First-principles data

Q: What does HSE06 give for C on N's site with added H near the interface of Si3N4 on the polar faces of GaN (6.0 Å deep in GaN, interface 2, N-face (000-1) GaN/Si3N4) (remark: one site in one model; not checked against measurements)?
A: The binding energy (BE) relative to gas-phase atomic H (EF − E_VBM = 0 in GaN, positive means bound) is 4.13 eV, the H removal energy referenced to the free atom at EF = (Ec + Ev)/2 of GaN (positive if bound) is 2.52 eV and the binding energy relative to an isolated H atom with the Fermi level at the conduction band minimum of GaN (positive = bound) is 0.92 eV.